Ag7In6 (R-3m) | MACE-MPA-0 (machine-learned potential) (remark: without LO-TO splitting) | ω_max(Γ) 166 cm-1